DFT results

DFT (r2SCAN) predicts that indium bismuthide [P-6m2, #187] (under uniaxial strain of -1% in the [0001] direction) (remark: doubtful: the k-mesh, or the interpolation on it, may be too coarse) has a density of states within about 0.2 eV of the Fermi level of 0.521 states/eV per atom, an energy relative to the unstrained cell of 0.546 meV/atom and a uniaxial stress, positive in tension of -0.542 GPa.

hybrid DFT (HSE06) gives Pb7Se3Te4 [R-3m] (R-3m order with 43% unlike pairs) (remark: doubtful: it includes the strain energy of another functional's geometry) an energy relative to the R3m order of 0.149 meV/atom.

DFT (LDA) predicts that Mn2HgGa [P4/mmm, #123] has a density of states within about 0.2 eV of the Fermi level of 0.610 states/eV per atom, a mean Fermi velocity of 3.375 10⁵ m/s, a spin polarisation near the Fermi level of -29.76 % and a largest spin moment on one atom of 2.631 μB.

SevenNet-l3i5 (machine-learned potential) gives Rh2NiCuAl4 [Amm2, #38] (at 10 gigapascals) a volume of 12.5 Å³ per atom.